Simulation summary

tetragonal YInAl2N4 [I-4, tetragonal], neutral V_Y, 40-atom supercell by HSE06 (remark: doubtful) -> calculated largest spacing between adjacent energy levels near the Fermi level 1.148 eV
orthorhombic SrS3 [Aea2, orthorhombic] by PBEsol -> formation energy from the elements -1.09 eV atom⁻¹